First-principles data

GGA-PBEsol predicts that ordered CsNaMg₀.₅Zn₀.₅O₂ in C2 has a G_H of 20.82 GPa, a modulus of elasticity (Hill average) of 55.36 GPa, a maximum phonon frequency at Γ (simulation cell) of 525.0 cm-1, a mixing energy relative to CsNaZnO₂ and CsNaMgO₂ in the C2/c structure of -2.659 meV per atom, a Poisson's ratio (Voigt–Reuss–Hill average) of 0.330 and a speed of sound (longitudinal, polycrystalline) of 4.176 km/s.

PET-OMat-S (machine-learned potential) predicts that ScAg2Al3 in P6/mmm has a G_H of 49.59 GPa, a modulus of elasticity (Hill average) of 125.5 GPa, an elastic stiffness coefficient c11 of 146.1 GPa, an elastic stiffness coefficient c12 of 48.92 GPa, an elastic stiffness coefficient c13 of 59.28 GPa and an elastic stiffness coefficient c33 of 184.5 GPa.

PET-OMat-S (machine-learned potential) gives AlCu₈ in I4/mmm a G_H of 49.48 GPa, a modulus of elasticity (Hill average) of 132.5 GPa, an elastic stiffness coefficient c11 of 225.1 GPa, an elastic stiffness coefficient c12 of 67.63 GPa, an elastic stiffness coefficient c13 of 119.9 GPa and an elastic stiffness coefficient c33 of 170.2 GPa.

rVV10 predicts that BrClIRh in C2 has a G_H of 10.65 GPa, a modulus of elasticity (Hill average) of 27.81 GPa, a maximum phonon frequency at Γ (simulation cell) of 269.7 cm-1, a mixing energy relative to RhClI₂ and RhClBr₂ in the C2/m structure of 4.523 meV per atom and a Poisson's ratio (Voigt–Reuss–Hill average) of 0.305.